We ran TASK on r2SCAN geometries on Te-doped 4H-SiC (P6₃mc, 3.0×10²¹ cm⁻³, 6.25% of C sites substituted) (charge-neutral periodic doping, hexagonal site bonded to 4 silicon atoms, cell fixed to the undoped r2SCAN lattice, dopant site symmetry 3m, no spin-orbit interaction) (remark: not checked against measurements; another form is close in energy, and other methods may prefer it; the valence band edge is ill-defined) and found that its calculated mean energy of the second-lowest impurity band in the gap (above the valence band edge) is 1.24 eV, its calculated bottom of the second-lowest impurity band in the gap (above the valence band edge) is 0.87 eV, its calculated top of the second-lowest impurity band in the gap (above the valence band edge) is 1.72 eV, its filling of the second-lowest impurity band in the gap is 100 %, its share on Te of the second-lowest impurity band in the gap is 20 % and its share on Te's neighbors of the second-lowest impurity band in the gap is 29 %. When As-doped 4H-SiC (P6₃mc, 3.0×10²¹ cm⁻³, 6.25% of C sites substituted) (charge-neutral periodic doping, hexagonal site bonded to 4 silicon atoms, cell fixed to the undoped r2SCAN lattice, dopant site symmetry 3m, no spin-orbit interaction) is calculated with TASK on r2SCAN geometries (remark: not checked against measurements; another form is close in energy, and other methods may prefer it; its carriers are neither clearly free nor bound; the valence band edge is ill-defined), the calculated mean energy of the second-lowest impurity band in the gap (above the valence band edge) is 2.33 eV, the calculated bottom of the second-lowest impurity band in the gap (above the valence band edge) is 1.19 eV, the calculated top of the second-lowest impurity band in the gap (above the valence band edge) is 2.92 eV, the filling of the second-lowest impurity band in the gap is 50 %, the share on As of the second-lowest impurity band in the gap is 9 % and the share on As's neighbors of the second-lowest impurity band in the gap is 32 %.